Hf3VCo4 [P4/mmm] ((001) in-plane biaxial strain of +2%) was studied in DFT-PBEsol, where its density of states within about 0.2 eV of the Fermi level equals 1.096 states/eV per atom, its spin polarisation near the Fermi level equals 10.70 %, its largest spin moment on one atom equals 0.916 μB, its energy relative to the unstrained cell equals 8.353 meV/atom and its mean in-plane stress, positive in tension equals 4.627 GPa.
BaCu4P2 [R-3m] was studied in DFT-PBEsol, where its density of states within about 0.2 eV of the Fermi level equals 0.274 states/eV per atom.